DFT results

La3Ta2N6, (101) film, about 12 Å thick, with Cr for the outermost Ta by HSE -> net magnetic moment μ 0.13 μB per atom
hexagonal erbium metal(10-10) surface (P63/mmc, hexagonal), t_film = 6.1 Å by GGA-PBEsol (remark: doubtful) -> net magnetic moment μ 2.57 μB per atom
monoclinic MgMoF6 (C2/m, monoclinic) by vdW-DF-C09 -> net magnetic moment μ 0.25 μB per atom
orthorhombic TiVO4 (Pmma, orthorhombic) by vdW-DF2 -> net magnetic moment μ 0.16 μB per atom
Mn4Pd3Ni (Fmmm) by GGA-PBEsol (remark: doubtful: a reported test of magnetic order or of stability may not show what is said of it) -> net magnetic moment μ 2.17 μB per atom
rhombohedral Co4Pd(10-11) surface (R-3m, rhombohedral), t_film = 4.4 Å by r²SCAN -> net magnetic moment μ 1.62 μB per atom
NbFe (Pm-3m) by HSE -> net magnetic moment μ 0.65 μB per atom
tetragonal Co2Pt3Cu(1 0 1) surface (P4/mmm, tetragonal), t_film = 5.2 Å by HSE -> net magnetic moment μ 0.95 μB per atom
Co4PdNi (Amm2), (110) surface, 6.4 Å film by r²SCAN -> net magnetic moment μ 1.45 μB per atom
orthorhombic Fe3Co2Pt4Ni(1 1 0) surface (Pmm2, orthorhombic), t_film = 8.6 Å by HSE12s -> net magnetic moment μ 1.73 μB per atom
rhombohedral VSnO2(11-20) surface (R-3m, rhombohedral), t_film = 4.6 Å by GGA-PBEsol -> net magnetic moment μ 0.42 μB per atom
tetragonal BaMnFeAs2(1 0 0) surface (I-4m2, tetragonal), t_film = 7.9 Å by HSE03 (remark: doubtful) -> net magnetic moment μ 1.58 μB per atom
cubic Co2GaAl(1 1 0) surface (Fm-3m, cubic), t_film = 4.0 Å by r²SCAN -> net magnetic moment μ 0.67 μB per atom
cubic Mo12CoIr3 (Fm-3, cubic) by GGA-PBEsol -> net magnetic moment μ 0.12 μB per atom
double perovskite La2NiPtO6(0 1 0) surface, t_film = 11.3 Å by r²SCAN -> net magnetic moment μ 0.10 μB per atom
monoclinic IrCo5Ni (Cm, monoclinic) by GGA-PBEsol -> net magnetic moment μ 1.28 μB per atom
MnFe6Ga (P-6m2) by HSE -> net magnetic moment μ 2.73 μB per atom
trigonal Mg2CoBr6 (P-31m, trigonal), freestanding sheet, 1 layer thick by vdW-DF2 -> net magnetic moment μ 0.33 μB per atom
cubic MnZn12 (Im-3, cubic) by r²SCAN -> net magnetic moment μ 0.27 μB per atom
tetragonal MnPt4Co4 (I4/mmm, tetragonal) by HSE -> net magnetic moment μ 1.43 μB per atom
cubic caesium silver iron chloride(1 1 0) surface, t_film = 14.3 Å by HSEsol (remark: not the ground state) -> net magnetic moment μ 0.50 μB per atom
orthorhombic KSmF4 (Pnma, orthorhombic) by HSEsol -> net magnetic moment μ 0.83 μB per atom
monoclinic RuIr2Co (Cm, monoclinic) by HSE -> net magnetic moment μ 0.80 μB per atom
orthorhombic RbUAuTe3(1 1 0) surface (Cmcm, orthorhombic), t_film = 4.2 Å by HISS -> net magnetic moment μ 0.33 μB per atom